Formula, Symmetry, Theory, net magnetic moment μ [μB per atom]
LaMgZn2, Cmcm, PBEsol, 0.00
CaPd6B3, P-6m2, r²SCAN, 0.00